| formula | space group | theory | bulk elastic modulus [GPa] |
|---|---|---|---|
| monoclinic Ce4Rh4Si3 | C2/c, monoclinic | r2SCAN | 88 |
| cubic Cu2AgSn | Fm-3m, cubic | r2SCAN | 111 |
| La2NiSb2 | P63/mmc | PBEsol | 76 |
| tetragonal ZrZn2In | P4/mmm, tetragonal | r2SCAN | 102 |
| rhombohedral Ag3In3Al | R-3, rhombohedral | r2SCAN | 64 |
| SrIr4In2Ge4 | I-42m | r2SCAN | 145 |
| hexagonal ScRhGe | P-62m, hexagonal | r2SCAN | 154 |
| shandite Rh3Sn2S2 | R-3m | r2SCAN+rVV10 | 125 |
| rhombohedral YHfZr2N4 | R3m, rhombohedral | r2SCAN | 242 |
| orthorhombic Dy4Sb3Se | Cmmm, orthorhombic | r2SCAN | 69 |
| tetragonal Ca3UN4 | I4/mmm, tetragonal | r2SCAN | 125 |
| stannite copper cadmium tin sulfide | I-42m, tetragonal | r2SCAN | 72 |
| cubic Li2Co3NbO8 | P4_332, cubic | r2SCAN+rVV10 | 155 |
| cubic Ti7WN8 | Fm-3m, cubic | r2SCAN | 309 |
| Ca2AgGa | Amm2 | r2SCAN | 38 |
| hexagonal Lu6WBi2 | P-62m, hexagonal | r2SCAN | 64 |
| double perovskite Sr2AlTaO6 | Fm-3m | r2SCAN+rVV10 | 193 |
| tetragonal dysprosium chromate | I4_1/amd, tetragonal | r2SCAN+U | 144 |
| CrPt2 | P4/mmm | r2SCAN | 223 |
| rhombohedral FeAl15Sb12As4 | R3m, rhombohedral | r2SCAN+rVV10 | 61 |
| monoclinic Ag2MgGeSe4 | Pc, monoclinic | r2SCAN+rVV10 | 52 |
| triclinic Fe3In3Si2 | P-1, triclinic | r2SCAN | 77 |
| hexagonal MoRu3 | P6_3/mmc, hexagonal | r2SCAN | 321 |
| HfCoGa | P-62m | r2SCAN | 156 |